1. Ac4 Cd1 O8 Zn1 [Cmmm]: MACE-MPA-0 (machine-learned potential) highest zone-center phonon frequency of the computed cell 664.0 1/cm
2. Ba2 Br3 Cl4 Cs4 I1 [Amm2]: MACE-MPA-0 (machine-learned potential) highest zone-center phonon frequency of the computed cell 239.9 1/cm
3. H4 N4 Ti3 Zr1 [I4mm]: PET-MAD-S 1.6 (machine-learned potential) highest zone-center phonon frequency of the computed cell 1130 1/cm
4. Ge1 Pd4 Pt4 Si3 [I4mm]: MACE-MPA-0 (machine-learned potential) highest zone-center phonon frequency of the computed cell 433.6 1/cm, enthalpy of mixing ΔH_mix from the P4/nmm end members PdPtGe and PdPtSi 1.071 meV atom⁻¹
5. Pd3TeSe3 [Cm]: SevenNet-0 (machine-learned potential) highest zone-center phonon frequency of the computed cell 164.2 1/cm, enthalpy of mixing ΔH_mix from the C2/m end members Pd3Te4 and Pd3Se4 -8.343 meV atom⁻¹
6. C2 Cr2 Mn1 Re1 Sc4 Si4 [P1]: SevenNet-l3i5 (machine-learned potential) highest zone-center phonon frequency of the computed cell 900.5 1/cm, enthalpy of mixing ΔH_mix from the Cm end members Sc2CrMnCSi2 and Sc2CrReCSi2 3.648 meV atom⁻¹
7. Pb4 S1 Se5 Sn4 Te2 [Fmm2]: PET-OMat-S (machine-learned potential) highest zone-center phonon frequency of the computed cell 148.7 1/cm, enthalpy of mixing ΔH_mix from the Pmm2 end members Pb2Sn2S3Te and Pb2Sn2Se3Te -1.749 meV atom⁻¹
8. BaCa2ScTi2O9 [P-3m1]: SevenNet-0 (machine-learned potential) highest zone-center phonon frequency of the computed cell 750.9 1/cm
9. Hg4 S1 Se3 Te2 Zn2 [Cm]: PET-MAD-S 1.6 (machine-learned potential) highest zone-center phonon frequency of the computed cell 257.4 1/cm, enthalpy of mixing ΔH_mix from the P3m1 end members Hg4Zn2Se3Te3 and Hg4Zn2Se3S3 5.800 meV atom⁻¹
10. La2Cu4GeSbP2 [I212121]: MACE-MPA-0 (machine-learned potential) highest zone-center phonon frequency of the computed cell 292.4 1/cm, enthalpy of mixing ΔH_mix from the P-4m2 end members La2Cu4GeSb3 and La2Cu4GeP3 -8.453 meV atom⁻¹
11. Y2Ga3ScN6 [C2]: PET-MAD-S 1.6 (machine-learned potential) highest zone-center phonon frequency of the computed cell 670.6 1/cm
12. Ba1 O8 Sr3 [Immm]: SevenNet-l3i5+D3(BJ) (machine-learned potential) highest zone-center phonon frequency of the computed cell 912.3 1/cm